Formula	Space group	Theory	Remark	Result
LaPd$_6$Al	P4/mmm, no. 123	r²SCAN	-	minimum palladium–aluminum bond distance d$_{min}$ 2.69 angstrom; d$_{NN}$(Pd–Pd) 2.69 angstrom; minimum lanthanum–palladium bond distance d$_{min}$ 2.92 angstrom
Sc$_2$Ir$_5$SiB$_2$	P4/mbm, no. 127	r²SCAN	-	rigidity modulus 135 GPa; Young's modulus of elasticity 347 GPa; Poisson's ratio ν 0.28; D$_{calc}$ 13.9 g/cm^3; B 265 GPa; universal anisotropy 0.06
Zn$_2$Fe(PO$_4$)$_2$	P-1, no. 2	r2SCAN+U	-	rigidity modulus 29.5 GPa; Young's modulus of elasticity 81.9 GPa; Poisson's ratio ν 0.39; D$_{calc}$ 3.97 g/cm^3; B 120 GPa; universal anisotropy 1.6
ordered Mg$_2$Sn$_{0.5}$Ge$_{0.5}$	R-3m, no. 166	r2SCAN + spin-orbit coupling	-	SOC-induced split-off energy of the valence band 0.38 eV; valence-band spin splitting 0.00 meV; k-linear spin-splitting coefficient of the valence band 0.00 eV Å; spin-splitting energy ΔE (CB) 0.00 meV; conduction band spin splitting parameter α$_c$ 0.00 eV Å
Na$_2$S	P6$_3$/mmc, no. 194	r²SCAN	-	average partial charge on sodium by Bader partitioning 0.83 e; average partial charge on sulfur by Bader partitioning -1.66 e
CaHPO3·H2O	P21/c	r2SCAN+rVV10	-	H 1s electron count per atom (filled states) 0.6; centre of gravity of the occupied H 1s states with respect to the top of the valence band -4.77 eV; P 3p electron count per atom (filled states) 1.5; centre of gravity of the occupied P 3p states with respect to the top of the valence band -4.75 eV; O 2p electron count per atom (filled states) 5.1; centre of gravity of the occupied O 2p states with respect to the top of the valence band -2.33 eV
Sc$_4$MnZn$_3$	P4/mmm, no. 123	r²SCAN	-	Sc 3d PDOS at E$_F$ (states/eV/Sc atom) 1.18; Mn 3d PDOS at E$_F$ (states/eV/Mn atom) 1.05; Zn 3d PDOS at E$_F$ (states/eV/Zn atom) 0.020
LaNiZn	Pnma	r²SCAN	-	unscreened free-carrier plasma energy ħω_p 3.71 eV; minimum unscreened ħω_p over polarizations 2.76 eV; lowest plasmon energy ħω_pl 12.51 eV; localized surface plasmon resonance quality factor −ε$_1$/ε$_2$ at 633 nm 0.10; opaque-surface solar absorptance α$_{sol}$ 38 %; luminous transmittance of a 10 nm thick film 22 %
YSc$_2$As	Cmcm, no. 63	r²SCAN	-	elastic stiffness constant C$_{44}$ 38.0 GPa; elastic stiffness constant C$_{55}$ 61.7 GPa; elastic stiffness constant C$_{66}$ 56.4 GPa
Y$_2$Cu$_3$GaAl$_4$	P-4m2, no. 115	r²SCAN	-	Y 4d electron count per atom (filled states) 2.2; occupied Y 4d band centre relative to E$_F$ -2.11 eV; Cu 3d electron count per atom (filled states) 9.7; occupied Cu 3d band centre relative to E$_F$ -3.61 eV; Ga 4s electron count per atom (filled states) 1.0; occupied Ga 4s band centre relative to E$_F$ -7.26 eV
LaNiAl$_9$	P6$_3$/mmc, no. 194	r²SCAN	-	unscreened free-carrier plasma energy ħω_p 4.01 eV; minimum unscreened ħω_p over polarizations 3.31 eV; lowest plasmon energy ħω_pl 14.63 eV; localized surface plasmon resonance quality factor −ε$_1$/ε$_2$ at 633 nm 0.56; opaque-surface solar absorptance α$_{sol}$ 27 %; luminous transmittance of a 10 nm thick film 14 %
La$_2$Rh$_3$IrSi$_4$	P-4m2, no. 115	r²SCAN	-	K$_0$ 156 GPa
BaBi$_2$F$_8$	C2/m, no. 12	r²SCAN	elastically unstable	elastic stiffness constant C$_{46}$ 6.0 GPa
La$_2$PtCuZn$_4$	Amm2, no. 38	r²SCAN	-	unscreened free-carrier plasma energy ħω_p 3.42 eV; minimum unscreened ħω_p over polarizations 2.89 eV; lowest plasmon energy ħω_pl 12.58 eV; localized surface plasmon resonance quality factor −ε$_1$/ε$_2$ at 633 nm 0.08; opaque-surface solar absorptance α$_{sol}$ 39 %; luminous transmittance of a 10 nm thick film 20 %
Ac$_2$O$_2$(CN$_2$)	P-3m1, no. 164	r²SCAN	-	E$_g$ (r2SCAN, no SOC) 3.72 eV
Zr2RuPt5	Pbam	r²SCAN	-	Zr 4d PDOS at E$_F$ (states/eV/Zr atom) 0.18; Ru 4d PDOS at E$_F$ (states/eV/Ru atom) 1.29; Pt 5d PDOS at E$_F$ (states/eV/Pt atom) 0.52